DFT results

Compound  Symmetry  System  Theory  Remark  Result
reaction of neutral HF with SiF3-C6H5 in water that breaks the Si-C bond (cluster model of an as-made or post-plasma low-k film)  -  3 further explicit waters, etchant at 1 mol/L, associative path  LC-ωPBE-D3(BJ)/SMD//B3LYP-D4  this method missed its lab check  Gibbs energy of the reactant complex relative to the separated reactants (25 °C) 23.9 kJ/mol; Gibbs energy of the first transition state relative to the separated reactants (Si-F forms and H transfer, 25 °C) 33.4 kJ/mol; Gibbs energy of the intermediate relative to the separated reactants (adduct, 25 °C) 9.0 kJ/mol; Gibbs energy of the second transition state relative to the separated reactants (Si-C breaks and 2 H transfers, 25 °C) 113.7 kJ/mol; Gibbs energy of the product complex relative to the separated reactants (25 °C) -87.7 kJ/mol
InGaZnO4  P2/m  W on In's site next to Zn on Ga's site, with its cations ordered, on the In site with 6 O neighbours at a mean 2.19 Å, net spin 0 μB at charge +2 and 1 μB at charge +1  r²SCAN + one-dimensional multiphonon theory with HSE06 coupling  from an extrapolated curve; such values missed their lab check badly, and real capture can be far faster  direct multiphonon capture cross-section at 300 K (electron capture at charge +2) 2.9e-16 cm²
reaction TiCp2* + H* → Ti(Cp)* + CpH* on Si-terminated C49-TiSi2(021) (axes a < c < b)  -  -  harmonic transition-state theory on r²SCAN+rVV10//rev-vdW-DF2  the same calculation in rev-vdW-DF2 missed its lab check on barriers; the surface itself rearranges; the saddle is only one stage's, and another may be higher; DFT didn't follow the whole path  log10 of the forward rate constant in s⁻¹ (200 °C, per site at unit coverages) 1.7; log10 of the forward rate constant in s⁻¹ (300 °C, per site at unit coverages) 3.6; log10 of the forward rate constant in s⁻¹ (400 °C, per site at unit coverages) 4.9
corundum (Al2O3)  -  Mn-on-Al substitution, net spin 4 μB at charge 0 and 5 μB at charge -1  HISS  such values missed their lab check  emission width at 0 K (electron capture at charge 0) 0.83 eV